PBEsol run on TlTa3 (#123), at 1.5 GPa (remark: without LO-TO splitting) finished: top zone-centre optical mode = 185 cm^-1
r2SCAN run on In4HgAs4Se (#160) (remark: without LO-TO splitting) finished: top zone-centre optical mode = 224 cm^-1
PBEsol run on ZnCu2GeTe4 (#82), -0.5% biaxial strain in the (110) plane (remark: without LO-TO splitting) finished: top zone-centre optical mode = 214 cm^-1
SevenNet-0 (machine-learned potential) run on PtCaGe (#44), at 3 GPa (remark: without LO-TO splitting) finished: top zone-centre optical mode = 206 cm^-1
PBEsol run on In3CdSr2 (#8) (remark: without LO-TO splitting) finished: top zone-centre optical mode = 147 cm^-1
MACE-MPA-0 (machine-learned potential) run on CuNiRhHf (#47) (remark: without LO-TO splitting) finished: top zone-centre optical mode = 228 cm^-1
MACE-MPA-0 (machine-learned potential) run on Pd2AuCu3 (P4/mmm) (remark: without LO-TO splitting) finished: top zone-centre optical mode = 196 cm^-1
PBEsol run on Ge3TiO8 (#47) (remark: without LO-TO splitting) finished: top zone-centre optical mode = 819 cm^-1